Within r2SCAN, Mo3IrC2 in P-6m2, #187 is found to have a formation energy per atom of -0.2 eV/atom.
Hf5N6H2 in P-3m1 was studied in r2SCAN, where its formation energy per atom equals -1.6 eV/atom.
MoSb2O8 in P2/c, #13 was studied in r2SCAN, where its formation energy per atom equals -1.6 eV/atom.
Within r²SCAN+rVV10, Al5As3S3 in P3m1, #156 is found to have a formation energy per atom of -0.8 eV/atom.